| Crystal | Symmetry | System | Functional | Effective polar phonon energy [meV] |
|---|---|---|---|---|
| SnWO4 | Pnna | - | phonons at Γ and the response to a field (r²SCAN) | 54 |
| In1 Sb1 Se1 | Pnma | temperature: 600, bands: hse06, carriers: electrons, doping: 19 | phonons at Γ and the response to a field (r²SCAN+rVV10) | 19 |
| Bi2 O1 Se2 | P4/nmm | temperature: 600, bands: hse06, carriers: electrons, doping: 19 | phonons at Γ and the response to a field (r²SCAN+rVV10) | 21 |